## Na<sub>2</sub>PdH<sub>6</sub> in Fm-3m, cubic
r2SCAN+rVV10 results
density: 2.80 g/cm³
energy above competing phases: -7 meV/atom
cohesive energy: 2.55 eV/atom

## alpha-spodumene (LiAlSi<sub>2</sub>O<sub>6</sub>)
r2SCAN results
density: 3.17 g/cm³
energy above competing phases: 7 meV/atom
cohesive energy: 6.18 eV/atom
measured: density = 3.19 g/cm³ (spodumene, calculated from X-ray cell)

## BeGa<sub>2</sub>As<sub>2</sub>I<sub>2</sub> in P-42<sub>1</sub>m, tetragonal
r2SCAN+rVV10 results
density: 4.97 g/cm³
energy above competing phases: 50 meV/atom
cohesive energy: 3.19 eV/atom

## NaCl-type ThSe
PBE results
density: 9.84 g/cm³
energy above competing phases: -116 meV/atom
cohesive energy: 5.99 eV/atom
states at Fermi level: 0.78 per eV per atom
measured: density = 10.18 g/cm³ (NaCl type, X-ray density, X-ray diffraction)

## Zn<sub>3</sub>S<sub>2</sub>Cl<sub>2</sub> in Pm, monoclinic
r2SCAN results
density: 3.53 g/cm³
cohesive energy: 2.95 eV/atom

## ThRuSi in P4/nmm
r2SCAN results
density: 9.73 g/cm³
energy above competing phases: 5 meV/atom
cohesive energy: 6.48 eV/atom
states at Fermi level: 0.71 per eV per atom

## Os<sub>2</sub>AgGaAl<sub>2</sub> in P4mm, tetragonal
r2SCAN results
density: 11.77 g/cm³
cohesive energy: 5.09 eV/atom
states at Fermi level: 0.29 per eV per atom

## CsTh<sub>3</sub>As<sub>4</sub> in R-3m, rhombohedral
r2SCAN results
density: 7.43 g/cm³
energy above competing phases: -7 meV/atom
cohesive energy: 5.13 eV/atom
states at Fermi level: 0.29 per eV per atom

## NbRuAs in Ima2, orthorhombic
r2SCAN results
density: 9.70 g/cm³
energy above competing phases: 130 meV/atom
cohesive energy: 5.67 eV/atom
states at Fermi level: 0.61 per eV per atom

## Lu<sub>2</sub>Te<sub>3</sub> in R-3, rhombohedral
r2SCAN results
density: 7.17 g/cm³
energy above competing phases: 8 meV/atom
cohesive energy: 4.64 eV/atom
measured: Lu2Te3 (orthorhombic, Fddd): density = 7.8 g/cm³ (298 K)

## Ba3Sc4O9 in R-3
r2SCAN results
density: 5.31 g/cm³
energy above competing phases: -14 meV/atom
cohesive energy: 6.50 eV/atom

## Th<sub>2</sub>TlCN in I-4m2, tetragonal
r2SCAN results
density: 9.99 g/cm³
energy above competing phases: 124 meV/atom
cohesive energy: 6.08 eV/atom
states at Fermi level: 0.22 per eV per atom

## YPd2In in Fm-3m
PBE results
density: 8.79 g/cm³
energy above competing phases: -21 meV/atom
cohesive energy: 4.30 eV/atom
states at Fermi level: 0.52 per eV per atom

## CsMgPt5Bi2 in P4/mmm
r2SCAN+rVV10 results
density: 12.53 g/cm³
energy above competing phases: 148 meV/atom
cohesive energy: 4.59 eV/atom
states at Fermi level: 0.70 per eV per atom

## CaCuOCl in Cmcm, orthorhombic
r2SCAN results
density: 3.25 g/cm³
energy above competing phases: 13 meV/atom
cohesive energy: 4.56 eV/atom

## CaYGe3 in Cmcm
r2SCAN results
density: 5.11 g/cm³
cohesive energy: 4.19 eV/atom
states at Fermi level: 0.426 per eV per atom